With r²SCAN+rVV10 shifted to the HSE06 gap, we obtain for Hf1 Na3 Se8 Y3 (R-3m, #166) a n(E ⊥ c) at 589 nm of 2.72 and a refractive index for 589 nm light polarised parallel to the c-axis of 2.44.